a-InGaZnO₄ cooled at a rate of 270 × 10¹² K/s, Ga atom (bonded to 5 O; 3.99 Å from the defect) at an O vacancy with one H 2.1 Å away (charge -1; as H on metal; the missing O was bonded to 1 Ga and 3 Zn; the metals nearest to the vacant site are Ga at 1.7 Å, Zn at 1.8 Å, Zn at 2.0 Å, Zn at 2.6 Å and Zn at 2.7 Å) by r2SCAN (remark: not checked against measurements; a learned potential made the glass; it may ionize in a larger cell; metals trap two of the electrons, and in HSE06 such forms are almost never as stable as charge +1; includes a lasting rearrangement of the glass; without the cell's charged background, about 0.2 eV higher per unit of positive charge; with the core hole its sign may differ) -> Ga 1s binding energy shift in the initial-state approximation, relative to the Ga mean in the pristine film -0.32 eV, initial-state contribution to the Ga 1s binding energy shift, referenced to the same atom with no defect present 0.11 eV
a-InGaO (In:Ga = 1:5), Ga atom (bonded to 4 O; to 5 O without the defect; 2.93 Å from the defect) at interstitial H (charge +1; as a hydroxyl; nearest metals Ga at 2.4 Å, Ga at 2.6 Å, Ga at 2.9 Å, Ga at 2.9 Å and In at 3.1 Å) by r2SCAN (remark: not checked against measurements; a learned potential made the glass; includes a lasting rearrangement of the glass; without the cell's charged background, about 0.2 eV higher per unit of positive charge; with the core hole its sign may differ) -> Ga 1s binding energy shift in the initial-state approximation, relative to the Ga mean in the pristine film -0.18 eV, initial-state contribution to the Ga 1s binding energy shift, referenced to the same atom with no defect present -0.05 eV
amorphous In-Ga-Zn oxide (In:Ga:Zn = 1:4:1), Ga atom (bonded to 4 O; 3.93 Å from the defect) at interstitial H (charge +1; as a hydroxyl; nearest metals Ga at 2.4 Å, Ga at 2.4 Å, Zn at 2.4 Å, Ga at 2.8 Å and Zn at 3.1 Å) by r2SCAN (remark: not checked against measurements; a learned potential made the glass; without the cell's charged background, about 0.2 eV higher per unit of positive charge; with the core hole its sign may differ) -> Ga 1s binding energy shift in the initial-state approximation, relative to the Ga mean in the pristine film -0.02 eV, initial-state contribution to the Ga 1s binding energy shift, referenced to the same atom with no defect present 0.10 eV
In-Ga-Zn oxide (amorphous, 2:3:1 metal atomic ratio), Ga atom (bonded to 5 O; 3.84 Å from the defect) at interstitial H (charge +1; as a hydroxyl; nearest metals Ga at 2.4 Å, Ga at 2.7 Å, Ga at 2.7 Å, Ga at 3.4 Å and In at 3.5 Å) by r2SCAN (remark: not checked against measurements; a learned potential made the glass; without the cell's charged background, about 0.2 eV higher per unit of positive charge; with the core hole its sign may differ) -> Ga 1s binding energy shift in the initial-state approximation, relative to the Ga mean in the pristine film -0.39 eV, initial-state contribution to the Ga 1s binding energy shift, referenced to the same atom with no defect present 0.01 eV
Ga₂O₃ (amorphous), Ga atom (neighbours O at 1.88, 1.88, 2.04 and 2.05 Å; H at 1.55 Å; nearest metal Ga at 2.89 Å; 1.55 Å from the defect) at an O vacancy holding one H (charge -1; as H on metal; the missing O was bonded to 3 Ga; nearest metals Ga at 1.5 Å, Ga at 1.8 Å, Ga at 2.2 Å, Ga at 3.3 Å and Ga at 3.4 Å) by r2SCAN (remark: not checked against measurements; a learned potential made the glass; metals trap two of the electrons; without the cell's charged background, about 0.2 eV higher per unit of positive charge; with the core hole its sign may differ) -> Ga 1s binding energy shift in the initial-state approximation, relative to the Ga mean in the pristine film -0.20 eV, initial-state contribution to the Ga 1s binding energy shift, referenced to the same atom with no defect present -0.23 eV
a-GaZnO (Ga:Zn = 5:1), Ga atom (bonded to 5 O; 3.78 Å from the defect) at an O vacancy (charge 0; the missing O was bonded to 3 Ga; nearest metals Ga at 1.4 Å, Ga at 1.6 Å, Ga at 2.6 Å, Ga at 3.3 Å and Ga at 3.3 Å) by r2SCAN (remark: not checked against measurements; a learned potential made the glass; includes a lasting rearrangement of the glass; with the core hole its sign may differ) -> Ga 1s binding energy shift in the initial-state approximation, relative to the Ga mean in the pristine film 0.15 eV, initial-state contribution to the Ga 1s binding energy shift, referenced to the same atom with no defect present 0.04 eV
a-InGaO (In:Ga = 1:1), Ga atom (bonded to 5 O; 2.35 Å from the defect) at interstitial H (charge +1; as a hydroxyl; nearest metals Ga at 2.4 Å, Ga at 2.4 Å, In at 2.8 Å, In at 2.9 Å and Ga at 3.0 Å) by r2SCAN (remark: not checked against measurements; a learned potential made the glass; includes a lasting rearrangement of the glass; without the cell's charged background, about 0.2 eV higher per unit of positive charge; with the core hole its sign may differ) -> Ga 1s binding energy shift in the initial-state approximation, relative to the Ga mean in the pristine film 0.15 eV, initial-state contribution to the Ga 1s binding energy shift, referenced to the same atom with no defect present 0.17 eV
a-GaZnO (Ga:Zn = 2:1), Ga atom (bonded to 4 O; 3.34 Å from the defect) at an O vacancy (charge 0; the missing O was bonded to 2 Ga and 1 Zn; nearest metals Ga at 1.5 Å, Ga at 1.5 Å, Zn at 2.3 Å, Ga at 2.9 Å and Ga at 3.3 Å) by r2SCAN (remark: not checked against measurements; a learned potential made the glass; with the core hole its sign may differ) -> Ga 1s binding energy shift in the initial-state approximation, relative to the Ga mean in the pristine film 0.16 eV, initial-state contribution to the Ga 1s binding energy shift, referenced to the same atom with no defect present 0.01 eV
a-InGaO (In:Ga = 1:2), Ga atom (bonded to 4 O; 3.61 Å from the defect) at interstitial H (charge -1; as H on metal; nearest metals Ga at 1.8 Å, In at 2.0 Å, In at 2.1 Å, Ga at 3.0 Å and Ga at 3.6 Å) by r2SCAN (remark: not checked against measurements; a learned potential made the glass; usually not the lowest form at this charge; without the cell's charged background, about 0.2 eV higher per unit of positive charge; with the core hole its sign may differ) -> Ga 1s binding energy shift in the initial-state approximation, relative to the Ga mean in the pristine film -0.23 eV, initial-state contribution to the Ga 1s binding energy shift, referenced to the same atom with no defect present -0.14 eV
In-Ga-Zn oxide (amorphous, 2:1:3 metal atomic ratio), Ga atom (bonded to 5 O; 3.33 Å from the defect) at an O vacancy (charge 0; the missing O was bonded to 3 In and 1 Zn; nearest metals Zn at 1.9 Å, In at 1.9 Å, In at 2.1 Å, In at 2.3 Å and Ga at 3.3 Å) by r2SCAN (remark: not checked against measurements; a learned potential made the glass; with the core hole its sign may differ) -> Ga 1s binding energy shift in the initial-state approximation, relative to the Ga mean in the pristine film 0.23 eV, initial-state contribution to the Ga 1s binding energy shift, referenced to the same atom with no defect present 0.06 eV
amorphous Ga-Zn oxide (Ga:Zn = 1:1), Ga atom (bonded to 4 O; 3.04 Å from the defect) at an O vacancy with one H 2.8 Å away (charge -1; as H on metal; the missing O was bonded to 2 Ga and 1 Zn; the metals nearest to the vacant site are Ga at 1.5 Å, Zn at 1.9 Å, Ga at 2.1 Å, Zn at 3.3 Å and Ga at 3.4 Å) by r2SCAN (remark: not checked against measurements; a learned potential made the glass; metals trap two of the electrons; without the cell's charged background, about 0.2 eV higher per unit of positive charge; with the core hole its sign may differ) -> Ga 1s binding energy shift in the initial-state approximation, relative to the Ga mean in the pristine film -0.11 eV, initial-state contribution to the Ga 1s binding energy shift, referenced to the same atom with no defect present -0.03 eV
In-Ga-Zn oxide (amorphous, 4:1:1 metal atomic ratio), Ga atom (bonded to 4 O; 3.55 Å from the defect) at an O vacancy holding one H (charge -1; as H on metal; the missing O was bonded to 2 In, 1 Ga and 1 Zn; nearest metals Zn at 2.0 Å, In at 2.2 Å, In at 2.3 Å, Ga at 2.5 Å and Ga at 3.3 Å) by r2SCAN (remark: not checked against measurements; a learned potential made the glass; it may ionize in a larger cell; metals trap two of the electrons, and in HSE06 such forms are almost never as stable as charge +1; without the cell's charged background, about 0.2 eV higher per unit of positive charge; with the core hole its sign may differ) -> Ga 1s binding energy shift in the initial-state approximation, relative to the Ga mean in the pristine film -0.06 eV, initial-state contribution to the Ga 1s binding energy shift, referenced to the same atom with no defect present 0.08 eV